Calculated properties

RPBE//r²SCAN+rVV10 predicts that the etch step (*NH)SiF2(CH3) + HCl(g) → *NH2 + SiClF2(CH3)(g) (HCl breaking the last Si-N back bond) on hydroxylated α-cristobalite SiO₂(101) (4.9 OH/nm², single silanols) (1.63 nm² cell) (remark: r2SCAN+rVV10 missed its lab check on barriers; a higher saddle may lie on the way; the saddle covers only a later part of the step) has an activation barrier (from the adsorbed state) of 0.51 eV, a transition-state energy (relative to the separated reactants) of 0.58 eV and an overall barrier (largest rise from any state to a later one, desorption included) of 0.58 eV. r²SCAN+rVV10 predicts that the reaction O-H* + SiBr4 → O-SiBr3* + HBr (first ligand exchange) on hydroxylated monoclinic HfO2(-111), with 2.3 terminal OH and 2.3 bridging OH per nm² (1.31 nm² cell) has a highest occupied level of the slab (before the step, relative to vacuum) of -7.02 eV, a lowest unoccupied level of the slab (before the step, relative to vacuum) of -2.18 eV and a change in the cell's outward dipole (at the transition state, from the surface before the step) of -0.14 e Å. CCSD(T)//ωB97X-D3(BJ) gives the gas-phase dissociation Si(NH2)(OMe)3 → Si(OMe)3 + NH2 (remark: not checked against measurements) a bond dissociation energy at 0 K of 4.96 eV. r²SCAN+rVV10 gives iPrOH adsorbed on bare In0.5Ga0.5As(110) (coverage 0.69 per nm², intact) (remark: the alloy is an ordered stand-in) a deformation energy of the surface of 0.14 eV, a deformation energy of the adsorbate of 0.06 eV, an interaction energy of the deformed adsorbate and surface of -1.34 eV and a nonlocal dispersion term of the adsorption energy of -0.26 eV. HSE06 on r²SCAN geometries gives a Ga atom (bonded to 4 O; 3.17 Å from the defect) at an O vacancy (charge +2; the missing O was bonded to 2 In and 2 Ga; nearest metals Ga at 2.0 Å, Ga at 2.1 Å, In at 2.4 Å, In at 2.5 Å and Ga at 3.2 Å) in indium gallium oxide (amorphous, 1 In per 1 Ga) (remark: such values missed their lab check; a learned potential made the glass) a quadrupole coupling C_Q of ⁷¹Ga of 13.1 MHz. r²SCAN+rVV10 predicts that a single Ag atom adsorbed on the Al(111) surface at a biaxial tensile strain of 1.5% has an energy change on exchange with a surface atom of 0.348 eV. RPBE//rev-vdW-DF2 gives the reaction HCOOH* → CHOH* + O* on Rh(111) precovered with 3.0 PF3 per nm² (1.01 nm² cell) (remark: the barrier may be too high, as the path starts above the reactants' lowest state; any barrier to entering the layer is left out) an energy of the transition state relative to the gas-phase reactant of 1.27 eV. PW6B95-D3(BJ)//ωB97X-D3(BJ) predicts that the gas-phase reaction Rh(Me-amd)(CO)₂ + NH₂ → Rh(CH₃NC(CH₃)NCH₂)(CO)₂ + NH₃ (Me-amd: N,N'-dimethylacetamidinate) (remark: the same calculation in ωB97M-V missed its lab check on activation energies) has an activation enthalpy at 298 K (from separated reactants, doublet path) of -22.5 kJ/mol. optB88-vdW on rev-vdW-DF2 geometries gives an ordered monolayer of the aminosilane C10H12F5NSi (O-H* + R-SiMe2(NMe2) → O-SiMe2R* + HNMe2, R = pentafluorophenyl) on hydroxylated α-Al2O3(0001), with 15.3 bridging OH per nm² (remark: not checked against measurements; a small difference, which magnifies errors; at one density or more, includes a rearrangement of the surface) a reaction energy per added molecule (on going from 2.56 to 3.41 per nm², negative if favourable) of 4.8 eV. optB88-vdW//rev-vdW-DF2 gives the reaction ZrCp2Cl2* → ZrCp2Cl* + Cl* on Al-terminated D023-ZrAl3(110) (remark: the same calculation in rev-vdW-DF2 missed its lab check; the barrier may be too low, as DFT didn't follow the whole path) an activation barrier from the adsorbed reactant of 0.43 eV and an energy of the transition state relative to the gas-phase reactant of -0.67 eV. ωB97X-D3(BJ) gives gaseous Sc(tBu)Cl2⁻ (doublet, anion of: (tert-butyl)dichloroscandium) a zero-point energy of 3.283 eV. r²SCAN+rVV10//rev-vdW-DF2 predicts that the reaction Ni(Me-amd)* → Ni* + Me-amd* on Ni/Si-terminated NiSi(010) (axes b < a < c) (Me-amd: N,N'-dimethylacetamidinate) (remark: this method puts whole depositions too far uphill) has a reaction energy (each species adsorbed separately) of -0.26 eV. RPBE on r²SCAN geometries gives Ge on W's site in amorphous WSi2 (mean over sites) (remark: not checked against measurements; a learned potential made the glass) a substitution energy (against bulk Ge and bulk W) of 1.75 eV. DFT-r2SCAN predicts that an O atom (bonded to 1 In, 2 Ga and 1 Zn; 2.41 Å from the defect) at an O vacancy holding two H (charge 0; as two H on metals; the missing O was bonded to 1 In and 2 Ga; nearest metals Ga at 1.8 Å, In at 2.2 Å, Ga at 2.4 Å, Ga at 3.4 Å and Ga at 3.8 Å) in amorphous InGaZnO_x (In/Ga/Zn molar ratio 2/3/1) (remark: not checked against measurements; a learned potential made the glass; with the core hole its sign may differ) has an initial-state O 1s binding-energy shift (relative to its element's mean in the defect-free film) of 1.41 eV and an initial-state O 1s binding-energy shift (relative to the same atom without the defect) of 0.32 eV. r²SCAN+rVV10 predicts that the band of the symmetric C-H stretch of CH3 bonded to three Ru (2 modes per cell) at the reacting site before the step AlMe2* → AlMe* + Me* (earlier: AlMe3 monomer dissociates at its bond to Me) on clean (0001) surface of ruthenium (1.0 nm² cell) (remark: such values missed their lab check in r2SCAN+rVV10; one Me had left the Al atom beforehand, which the equation doesn't show; other bonds also changed, which the equation doesn't show) has a harmonic wavenumber (intensity-weighted mean) of 2763 cm-1, an anharmonic wavenumber (Morse estimate) of 2616 cm-1 and a harmonic wavenumber with D in place of H of 1982 cm-1. a mean-field microkinetic model on optB88-vdW//rev-vdW-DF2 (worse than guessing on published processes) gives the three-pulse thermal ALD process for WSi₂ with W(CH₃)₆ first, SiHCl₃ second and H₂ third on Si-terminated tetragonal WSi₂(112) (doses: 10 Pa for 2 s then 100 Pa for 10 s then 100 Pa for 10 s, with 5 s purges) (remark: this model missed its lab check; growth from the precursor alone may be false; the model has no sink for the precursor's carbon, so any that stays limits growth; saturation is unsure, as dense layers rebuild the surface; self-limited growth, off the film's composition, with solid C favoured; the precursor alone deposits more if its residues can form a compound) a net Si growth per cycle (400 °C) of 0.014 atoms/nm².